Q: What does r2SCAN+rVV10 give for K$_{3}$SiS$_{3}$ [C2/m]?
A: The elastic constant C$_{44}$ is 20.1 GPa, the elastic constant C$_{55}$ is 19.7 GPa, the elastic constant C$_{66}$ is 11.1 GPa, the elastic constant C$_{15}$ is 5.9 GPa, the elastic constant C$_{25}$ is 0.2 GPa and the elastic constant C$_{35}$ is 4.9 GPa.

Q: What does r²SCAN give for Pd$_{3}$Ag$_{2}$Zn [Cmmm]?
A: The elastic constant C$_{44}$ is 80.0 GPa, the elastic constant C$_{55}$ is 82.1 GPa and the elastic constant C$_{66}$ is 17.6 GPa.